At the r²SCAN level, triclinic Sn15MnBi16O56 (P-1) (remark: the magnetic order is undecided) shows a largest site-resolved magnetic moment of 2.55 μB and a spontaneous magnetization of 0.03 T.
At the r²SCAN level, monoclinic Mn6BP (C2) shows a largest site-resolved magnetic moment of 3.28 μB, a spontaneous magnetization of 0.00 T and an absolute DOS spin polarization at EF of 0.00 %.
According to r2SCAN+U+rVV10, trigonal V2NiS4 (P-3m1) has a largest site-resolved magnetic moment of 1.50 μB, a spontaneous magnetization of 0.00 T, an absolute DOS spin polarization at EF of 0.00 % and an energy change from FM to the most stable non-FM ordering of -82 meV per magnetic atom.
According to r²SCAN, hexagonal Ni3YGe2 (P6/mmm) (remark: the magnetic order is undecided) has a largest site-resolved magnetic moment of 0.25 μB, a spontaneous magnetization of 0.11 T, an absolute DOS spin polarization at EF of 10 % and an energy change from FM to the most stable non-FM ordering of 1 meV per magnetic atom.
According to PBE0, triclinic WAl6Lu17O36 (P1) (remark: the magnetic order is undecided) has a largest site-resolved magnetic moment of 1.45 μB and a spontaneous magnetization of 0.05 T.
At the r²SCAN level, orthorhombic CrOF (Pmmn) shows a largest site-resolved magnetic moment of 2.44 μB, a spontaneous magnetization of 0.00 T and an energy change from FM to the most stable non-FM ordering of -1 meV per magnetic atom.
In the lab, CrYO3 (Pnma) shows an ordered moment of 3 μB (orthorhombic perovskite, for Cr, neutron diffraction). At the r2SCAN+U level, orthorhombic CrYO3 (Pnma) shows a largest site-resolved magnetic moment of 2.38 μB, a spontaneous magnetization of 0.00 T and an energy change from FM to the most stable non-FM ordering of -25 meV per magnetic atom.
At the r²SCAN level, Pr2NdSi2 (P4/mbm) (remark: 4f moments left out; the magnetic order is undecided) shows a largest site-resolved magnetic moment of 0.13 μB, a spontaneous magnetization of 0.06 T and an absolute DOS spin polarization at EF of 31 %.
At the r2SCAN+rVV10 level, Nb3Cr3N (Fd-3m) shows a largest site-resolved magnetic moment of 0.98 μB, a spontaneous magnetization of 0.08 T and an absolute DOS spin polarization at EF of 42 %.
According to r²SCAN, LaAl12O19 (P63mc) (remark: the magnetic order is undecided) has a largest site-resolved magnetic moment of 0.33 μB, a spontaneous magnetization of 0.03 T, an absolute DOS spin polarization at EF of 80 % and an energy change from FM to the most stable non-FM ordering of -1 meV per magnetic atom.
At the r2SCAN+U level, triclinic CrFe8Li16B7O32 (P1) shows a largest site-resolved magnetic moment of 3.77 μB and a spontaneous magnetization of 0.00 T.
According to r²SCAN, Sr3GdRhO6 (R-3c) (remark: the magnetic order is undecided) has a largest site-resolved magnetic moment of 6.85 μB, a spontaneous magnetization of 0.52 T and an energy change from FM to the most stable non-FM ordering of 0.0 meV per magnetic atom.
At the r²SCAN level, rhombohedral Co2Fe2Ge (R-3m) shows a largest site-resolved magnetic moment of 3.02 μB, a spontaneous magnetization of 1.65 T, an absolute DOS spin polarization at EF of 23 % and an energy change from FM to the most stable non-FM ordering of 121 meV per magnetic atom.
According to r2SCAN+U, triclinic V15MnCa16O48 (P-1) has a largest site-resolved magnetic moment of 2.48 μB, a spontaneous magnetization of 0.16 T and an energy change from FM to the most stable non-FM ordering of -6 meV per magnetic atom.
According to r2SCAN+rVV10, tetragonal Ni2EuSb2 (I4/mmm) has a largest site-resolved magnetic moment of 6.83 μB, a spontaneous magnetization of 0.00 T, an absolute DOS spin polarization at EF of 0.00 % and an energy change from FM to the most stable non-FM ordering of -7 meV per magnetic atom.
At the r2SCAN+U level, orthorhombic VCu3O6 (Cmc21) shows a largest site-resolved magnetic moment of 0.64 μB, a spontaneous magnetization of 0.00 T and an energy change from FM to the most stable non-FM ordering of -2 meV per magnetic atom.